{"formula": "a-InZnO (In:Zn = 1:2)", "case": "Zn atom (neighbours O at 1.88, 1.98 and 2.08 Å; H at 1.60 Å; nearest metal Zn at 2.58 Å; 1.6 Å from the defect) at interstitial H (charge -1; as H on metal; nearest metals Zn at 1.6 Å, Zn at 1.7 Å, Zn at 3.2 Å, Zn at 3.2 Å and Zn at 3.2 Å)", "xc": "LAK ΔSCF on r2SCAN geometries", "remark": "not checked against measurements; a learned potential made the glass; usually not the lowest form at this charge; without the cell's charged background, about 0.2 eV higher per unit of positive charge", "core-level Zn 2p binding-energy shift (relative to its element's mean in the defect-free film) [eV]": 0.10}
{"formula": "zinc-blende ZnSe", "sg": "F-43m", "case": "Cl on Se's site next to interstitial H, charge 0, atom: Zn with 1 H at 1.69 Å, 3 Se at 2.44 to 2.63 Å and 1 Cl at 2.94 Å, 1.7 Å from the defect", "xc": "PBEsol ΔSCF on r2SCAN geometries", "remark": "such values missed their lab check, which had only other elements", "core-level Zn 2p binding-energy shift (relative to the perfect crystal) [eV]": -0.09}
{"formula": "amorphous Ga-Zn oxide (Ga:Zn = 1:1)", "case": "Zn atom (neighbours O at 1.97, 2.07, 2.08 and 2.22 Å; H at 1.65 Å; nearest metal Zn at 2.97 Å; 1.65 Å from the defect) at interstitial H (charge -1; as H on metal; nearest metals Zn at 1.7 Å, Zn at 1.8 Å, Ga at 3.0 Å, Ga at 3.1 Å and Ga at 3.1 Å)", "xc": "r2SCAN ΔSCF", "remark": "not checked against measurements; a learned potential made the glass; usually not the lowest form at this charge; without the cell's charged background, about 0.2 eV higher per unit of positive charge", "core-level Zn 2p binding-energy shift (relative to its element's mean in the defect-free film) [eV]": -0.55}
{"formula": "a-GaZnO (Ga:Zn = 1:5)", "case": "nearest metal to an H on metal at an O vacancy holding two H (charge 0)", "xc": "HSE06 ΔSCF on r2SCAN geometries", "remark": "not checked against measurements; a learned potential made the glass; most sites include a lasting rearrangement of the glass", "core-level Zn 2p binding-energy shift (relative to its element's mean in the defect-free film, highest of 10 sites where that is Zn) [eV]": 0.70, "scatter (1σ) of the core-level Zn 2p binding-energy shift (over 10 sites where that is Zn) [eV]": 0.34}
{"formula": "amorphous In-Zn oxide (In:Zn = 5:1)", "case": "Zn atom (neighbours O at 1.95, 2.00 and 2.07 Å; H at 1.65 Å; nearest metal In at 3.10 Å; 1.65 Å from the defect) at an O vacancy holding two H (charge 0; as two H on metals; the missing O was bonded to 2 In and 1 Zn; nearest metals Zn at 2.0 Å, In at 2.2 Å, In at 2.5 Å, Zn at 2.7 Å and In at 3.5 Å)", "xc": "r2SCAN ΔSCF", "remark": "not checked against measurements; a learned potential made the glass; includes a lasting rearrangement of the glass", "core-level Zn 2p binding-energy shift (relative to its element's mean in the defect-free film) [eV]": 0.25}
{"formula": "a-In–Ga–Zn–O with cation ratio In:Ga:Zn = 1:2:1", "case": "Zn atom (with a share of the trapped electrons; neighbours O at 1.97, 2.03 and 2.28 Å; nearest metal Ga at 2.36 Å; 2.78 Å from the defect) at interstitial H (charge -1; as a hydroxyl; nearest metals Zn at 2.2 Å, Ga at 2.2 Å, In at 2.7 Å, Zn at 2.8 Å and Ga at 3.1 Å)", "xc": "r2SCAN ΔSCF", "remark": "not checked against measurements; a learned potential made the glass; metals trap two of the electrons, and in HSE06 such forms are almost never as stable as charge +1; without the cell's charged background, about 0.2 eV higher per unit of positive charge", "core-level Zn 2p binding-energy shift (relative to its element's mean in the defect-free film) [eV]": -0.04}
{"formula": "a-In–Ga–Zn–O with cation ratio In:Ga:Zn = 5:1:6", "case": "Zn atom (neighbours O at 2.00, 2.01, 2.05, 2.16 and 2.17 Å; nearest metal Zn at 2.85 Å), defect-free, quenched sample 5", "xc": "r2SCAN ΔSCF", "remark": "not checked against measurements; a learned potential made the glass", "core-level Zn 2p binding-energy shift (relative to its element's mean in the defect-free film) [eV]": -0.25}
{"formula": "amorphous In-Ga-Zn oxide (In:Ga:Zn = 1:3:2)", "case": "Zn atom (neighbours O at 1.90, 1.95, 1.96 and 2.05 Å; nearest metal Ga at 2.79 Å; 2.31 Å from the defect) at an O vacancy (charge +2; the missing O was bonded to 1 In, 2 Ga and 1 Zn; nearest metals In at 2.1 Å, Zn at 2.3 Å, Ga at 2.4 Å, Ga at 2.4 Å and In at 2.8 Å)", "xc": "r2SCAN ΔSCF", "remark": "not checked against measurements; a learned potential made the glass; without the cell's charged background, about 0.2 eV higher per unit of positive charge", "core-level Zn 2p binding-energy shift (relative to its element's mean in the defect-free film) [eV]": 0.02}
{"formula": "a-Al2O3 on a-InGaZnO4", "case": "Zn atom (bonded to 4 O at 1.98 to 2.17 Å and 1 F at 2.19 Å; bonded to the added F; 7.0 Å into the amorphous InGaZnO4 from the other interface) at an O vacancy with added F (charge +1; 6.3 Å into the amorphous InGaZnO4 from the interface) in a stack", "xc": "PBEsol ΔSCF on HSE06 geometries", "remark": "atoms' shifts narrowly missed their lab check; one small model of the interface", "core-level Zn 2p binding-energy shift (relative to the same atom without the defect) [eV]": 0.46, "initial-state part of the Zn 2p shift (relative to the same atom without the defect) [eV]": 0.43, "final-state (screening) part of the Zn 2p shift (relative to the same atom without the defect) [eV]": 0.03}
{"formula": "a-InZnO (In:Zn = 1:1)", "case": "Zn atom (neighbours O at 1.95, 1.98, 2.00 and 2.07 Å; nearest metal Zn at 2.68 Å; 2.52 Å from the defect) at interstitial H (charge +1; as a hydroxyl; nearest metals Zn at 2.5 Å, Zn at 2.6 Å, Zn at 2.6 Å, In at 2.6 Å and In at 2.8 Å)", "xc": "LAK ΔSCF on r2SCAN geometries", "remark": "not checked against measurements; a learned potential made the glass; without the cell's charged background, about 0.2 eV higher per unit of positive charge", "core-level Zn 2p binding-energy shift (relative to its element's mean in the defect-free film) [eV]": 0.48}
{"formula": "amorphous In-Ga-Zn oxide (In:Ga:Zn = 1:4:1)", "case": "Zn atom (neighbours O at 1.92, 1.94 and 1.98 Å; H at 1.79 Å; nearest metal Ga at 2.89 Å; 1.79 Å from the defect) at an O vacancy holding one H (charge -1; as H on metal; the missing O was bonded to 1 In, 1 Ga and 1 Zn; nearest metals Ga at 1.5 Å, In at 1.8 Å, Zn at 2.3 Å, In at 3.4 Å and Ga at 3.6 Å)", "xc": "HSE06 ΔSCF on r2SCAN geometries", "remark": "not checked against measurements; a learned potential made the glass; metals trap two of the electrons, and in HSE06 such forms are almost never as stable as charge +1; without the cell's charged background, about 0.2 eV higher per unit of positive charge", "core-level Zn 2p binding-energy shift (relative to its element's mean in the defect-free film) [eV]": -0.20}
{"formula": "a-In–Ga–Zn–O with cation ratio In:Ga:Zn = 1:3:6", "case": "Zn atom (neighbours O at 1.91, 1.95 and 2.08 Å; H at 1.71 Å; nearest metal Zn at 2.58 Å; 1.71 Å from the defect) at an O vacancy holding two H (charge 0; as two H on metals; the missing O was bonded to 4 Zn; nearest metals Zn at 1.8 Å, Zn at 2.1 Å, Zn at 2.4 Å, Zn at 2.8 Å and Ga at 3.4 Å)", "xc": "HSE06 ΔSCF on r2SCAN geometries", "remark": "not checked against measurements; a learned potential made the glass", "core-level Zn 2p binding-energy shift (relative to its element's mean in the defect-free film) [eV]": 0.13}
{"formula": "a-InZnO (In:Zn = 1:3)", "case": "Zn atom (neighbours O at 1.95, 1.98 and 2.05 Å; H at 1.70 Å; nearest metal In at 3.03 Å; 1.7 Å from the defect) at an O vacancy holding one H (charge -1; as H on metal; the missing O was bonded to 1 In and 3 Zn; nearest metals Zn at 1.5 Å, Zn at 1.9 Å, In at 2.2 Å, Zn at 2.7 Å and Zn at 2.9 Å)", "xc": "LAK ΔSCF on r2SCAN geometries", "remark": "not checked against measurements; a learned potential made the glass; it may ionize in a larger cell; metals trap two of the electrons, and in HSE06 such forms are almost never as stable as charge +1; without the cell's charged background, about 0.2 eV higher per unit of positive charge", "core-level Zn 2p binding-energy shift (relative to its element's mean in the defect-free film) [eV]": 0.10}
{"formula": "amorphous In-Ga-Zn oxide (In:Ga:Zn = 3:1:2)", "case": "metal atom (of those within 4 Å) whose 1s level changes most at interstitial H (charge +1)", "xc": "r2SCAN ΔSCF", "remark": "not checked against measurements; a learned potential made the glass; without the cell's charged background, about 0.2 eV higher per unit of positive charge; some sites include a lasting rearrangement of the glass", "core-level Zn 2p binding-energy shift (relative to its element's mean in the defect-free film, mean over 11 sites where that is Zn) [eV]": 0.12, "core-level Zn 2p binding-energy shift (relative to its element's mean in the defect-free film, lowest of 11 sites where that is Zn) [eV]": -0.49, "core-level Zn 2p binding-energy shift (relative to its element's mean in the defect-free film, highest of 11 sites where that is Zn) [eV]": 0.48, "core-level Zn 2p binding-energy shift (relative to its element's mean in the defect-free film, mean over the 7 sites where it's bonded to 4 O) [eV]": 0.14, "core-level Zn 2p binding-energy shift (relative to its element's mean in the defect-free film, mean over the 4 sites where it's bonded to 5 O) [eV]": 0.07}
{"formula": "a-In–Ga–Zn–O with cation ratio In:Ga:Zn = 2:1:3", "case": "nearest metal to an H on metal at an O vacancy holding one H (charge -1; with two electrons trapped on metals)", "xc": "r2SCAN ΔSCF", "remark": "not checked against measurements; a learned potential made the glass; without the cell's charged background, about 0.2 eV higher per unit of positive charge; most sites may ionize in a larger cell; some sites aren't minima in HSE06; some sites include a lasting rearrangement of the glass; most sites are probably less stable than at charge +1", "core-level Zn 2p binding-energy shift (relative to its element's mean in the defect-free film, mean over the 3 sites where it's bonded to 4 O and 1 H) [eV]": -0.03}
{"formula": "a-In–Ga–Zn–O with cation ratio In:Ga:Zn = 2:1:1", "case": "Zn atom (neighbours O at 1.98, 2.02, 2.06 and 2.19 Å; H at 1.85 Å; nearest metal Ga at 2.87 Å; 1.75 Å from the defect) at an O vacancy holding two H (charge 0; as two H on metals; the missing O was bonded to 1 In, 2 Ga and 1 Zn; nearest metals Ga at 1.7 Å, Zn at 1.8 Å, In at 2.2 Å, Ga at 3.1 Å and In at 3.7 Å)", "xc": "LAK ΔSCF on r2SCAN geometries", "remark": "not checked against measurements; a learned potential made the glass", "core-level Zn 2p binding-energy shift (relative to its element's mean in the defect-free film) [eV]": 0.35}